First-principles data

Crystal & Symmetry & Case & Method & Result \\
\hline
HgIn$_2$(100) surface & I4/mmm & film thickness 5.1 Å & PBEsol & mean distance to the nearest neighbour 3.123 Å; distance between the film's outermost nuclei 3.562 Å; shortest distance between two atoms 3.019 Å \\
InGa$_3$N$_4$(010) surface & Cm & film thickness 4.9 Å & PBEsol & mean distance to the nearest neighbour 1.907 Å; distance between the film's outermost nuclei 3.527 Å; shortest distance between two atoms 1.846 Å \\
HfSSe & P3m1 & sheet, 5 layers & PBE+D3(BJ) & mean distance to the nearest neighbour 2.580 Å; height between the outermost atoms 26.76 Å; mean spacing of the layers 5.931 Å \\
Sc2SeTe2 & R-3m & sheet, 1 layer & rev-vdW-DF2 & mean distance to the nearest neighbour 2.828 Å; height between the outermost atoms 6.664 Å; lattice constant a 3.981 Å \\
CdZnO2 & Pmc21 & (010) surface, 6.0 Å film & PBEsol & mean distance to the nearest neighbour 1.964 Å; distance between the film's outermost nuclei 4.204 Å; shortest distance between two atoms 1.883 Å \\
FeCoNi & I4mm & (100) surface, 6.2 Å film & PBE & mean distance to the nearest neighbour 2.405 Å; distance between the film's outermost nuclei 4.825 Å; shortest distance between two atoms 2.347 Å \\
CaBi$_2$(001) surface & Cmcm & film thickness 9.0 Å & PBEsol & mean distance to the nearest neighbour 3.116 Å; distance between the film's outermost nuclei 6.860 Å; shortest distance between two atoms 3.020 Å \\
B2 NiMn(110) surface & - & film thickness 6.1 Å & PBEsol & mean distance to the nearest neighbour 2.433 Å; distance between the film's outermost nuclei 4.153 Å; shortest distance between two atoms 2.372 Å \\